DFT results

hybrid DFT (HSE06) run on BN (F-43m), W on B's site, neutral, 1 unpaired electron (remark: from a small supercell, whose images affect the defect strongly) finished: tungsten–nitrogen distance for the 2 closest nitrogen neighbors = 1.85 Å, distance from W to each of its 3rd to 4th closest N neighbors = 1.93 Å